[ωB97M-V/SMD//B3LYP-D4] aqueous Si-N scission with the HF/H3O⁺ pair as the etchant (Si(CH3)2(NH2)-NHSiH3 cluster for SiCN), 3 further explicit waters, etchant at 1 mol/L, its parts already together, associative path (remark: this method missed its lab check): electronic energy of the reactant complex relative to the isolated reactants = -113.7 kJ/mol, electronic energy of the first transition state (Si–F bond formation with hydrogen transfer) with respect to the isolated reactants = -93.5 kJ/mol, electronic energy change from the separated reactants to the first intermediate (adduct) = -125.2 kJ/mol, relative electronic energy of TS2 (H transfer, separated reactants as zero) = -120.7 kJ/mol, INT2 (adduct) electronic energy relative to infinitely separated reactants = -154.2 kJ/mol, electronic energy of TS3 (Si-N bond cleavage) relative to the separated reactants = -132.4 kJ/mol